{"formula": "W", "sg": "Pm-3n", "case": "vacancy-mediated migration of Sb, substitutional on the W site, paired with V_W", "xc": "RPBE on r2SCAN geometries", "remark": "not checked against measurements", "migration energy for three-dimensional diffusion [eV]": 3.46, "maximum saddle-point energy of the dopant-moving jumps, with the lowest dopant–vacancy pair as zero [eV]": 1.30, "binding energy of the solute–vacancy pair (positive values mean binding) [eV]": 1.13}
{"formula": "iridium oxide (IrO2)", "sg": "P4_2/mnm", "case": "vacancy-mediated migration of Hf, substitutional on the Ir site, paired with V_Ir", "xc": "RPBE on r2SCAN geometries", "remark": "not checked against measurements; a structure wasn't relaxed in its final electronic state; activation energies built on it missed their lab check", "diffusion barrier along [001] [eV]": 4.13, "E_m (3D), upper bound [eV]": 4.14, "maximum saddle-point energy of the dopant-moving jumps, with the lowest dopant–vacancy pair as zero [eV]": 2.66}
{"formula": "niobium nitride (NbN)", "sg": "P-6m2", "case": "vacancy-mediated migration of Bi, substitutional on the N site, paired with V_N", "xc": "RPBE on r2SCAN geometries", "remark": "not checked against measurements; an upper bound; activation energies built on it missed their lab check", "activation energy for migration within the (001) plane [eV]": 3.73, "E_m (3D), upper bound [eV]": 4.30, "maximum saddle-point energy of the dopant-moving jumps, with the lowest dopant–vacancy pair as zero [eV]": 2.94}
{"formula": "zinc blende GaP", "sg": "F-43m", "case": "V_Ga-mediated Sc_Ga diffusion, path: the lowest for long-range travel, charge -3", "xc": "r²SCAN", "remark": "not checked against measurements", "migration barrier E_m [eV]": 2.13}
{"formula": "HfSiO4", "sg": "I41/amd", "case": "S migration by the vacancy mechanism, path: the lowest for long-range travel, on O's site, paired with a vacancy of O, charge 0", "xc": "HSE06", "remark": "not checked against measurements", "migration barrier E_m [eV]": 4.11, "migration volume ΔV_m = ∂E_m/∂P [Å³]": 4.1, "biaxial strain sensitivity of the activation energy for migration, (001) plane, tension positive [meV/%]": -175, "(∂E_m/∂ε)_min over orientations, uniaxial stress along [100], tension positive [meV/%]": -256, "upper limit over orientations of the slope of hopping barrier versus tensile strain, uniaxial loading along [100] [meV/%]": 90}
{"formula": "calcium fluoride (CaF2)", "sg": "Fm-3m", "case": "V_Ca-mediated Mg_Ca diffusion, path: the lowest for long-range travel, charge -2", "xc": "HSE06", "remark": "not checked against measurements", "migration barrier E_m [eV]": 1.56, "migration volume ΔV_m = ∂E_m/∂P [Å³]": 13.3, "minimum ∂E_m/∂ε_biax over orientations, (001) plane, tensile strain positive [meV/%]": -170, "highest slope of migration energy vs. tensile biaxial strain in the (001) plane among hop orientations [meV/%]": -20, "(∂E_m/∂ε)_min over orientations, uniaxial stress along [110], tension positive [meV/%]": -81, "upper limit over orientations of the slope of hopping barrier versus tensile strain, uniaxial loading along [110] [meV/%]": 70}
{"formula": "ZrSi2", "sg": "Cmcm", "case": "Cu migration by the interstitial mechanism, axes c < a < b", "xc": "r²SCAN", "remark": "not checked against measurements", "activation energy for migration within the (010) plane [eV]": 2.30, "E_m (3D), upper bound [eV]": 4.21, "formation energy of the highest transition state for Cu migration, referenced to bulk Cu [eV]": 2.88}
{"formula": "theta-Al2O3", "sg": "C2/m", "case": "interstitial C (C_i) diffusion, path: the lowest for long-range travel along one line, charge -2", "xc": "r²SCAN", "remark": "not checked against measurements", "migration barrier E_m [eV]": 1.32, "migration volume ΔV_m = ∂E_m/∂P [Å³]": -3.9, "biaxial strain sensitivity of the activation energy for migration, (001) plane, tension positive [meV/%]": 121, "strain coefficient of the migration energy under uniaxial tension along [100] [meV/%]": 119}
{"formula": "hafnium boride (HfB2)", "sg": "P6/mmm", "case": "interstitial Fe (Fe_i) diffusion", "xc": "PBEsol on r2SCAN geometries", "remark": "not checked against measurements; a moment differs between the k-meshes; a structure wasn't relaxed in its final electronic state", "activation energy for migration within the (001) plane [eV]": 1.32, "migration energy for three-dimensional diffusion [eV]": 1.98, "energy cost of the true interstitial over the most stable form, where it replaces a host atom on its site [eV]": 0.93, "direct interstitial hopping barrier (no intermediate substitutional configuration) [eV]": 0.39}
{"formula": "diffusion of the interstitial H along the (11-21) twin boundary in WC-type TaN", "xc": "RPBE", "remark": "not checked against measurements", "diffusion barrier along [1-100] [eV]": 0.90, "diffusion barrier along [11-2-6] [eV]": 0.90, "lowest-direction migration energy relative to bulk [eV]": -0.99, "migration barrier in the easiest direction minus the bulk's, plus the segregation energy [eV]": -1.17}
{"formula": "zirconium carbide (ZrC)", "sg": "Fm-3m", "case": "vacancy-mediated migration of In, substitutional on the Zr site, paired with V_Zr", "xc": "PBEsol on r2SCAN geometries", "remark": "not checked against measurements; a lower path may be missing; activation energies built on it missed their lab check", "migration energy for three-dimensional diffusion [eV]": 5.62, "maximum saddle-point energy of the dopant-moving jumps, with the lowest dopant–vacancy pair as zero [eV]": 5.49}
{"formula": "diffusion of the Ni self-interstitial along the coincidence interface of NiAl(110) with O-terminated α-quartz SiO2(0001)", "case": "15:8 coincidence cell, rotation angle 30°, SiO2 strained by 2.9% and 0.8%", "xc": "PBEsol", "remark": "the same calculation in r2SCAN missed its lab check; an idealized interface; metastable, as the host can rebuild around the defect", "diffusion barrier along [001] [eV]": 2.07, "diffusion barrier along [1-10] [eV]": 2.09, "lowest-direction migration energy relative to bulk [eV]": 1.88, "migration barrier in the easiest direction minus the bulk's, plus the segregation energy [eV]": -1.71}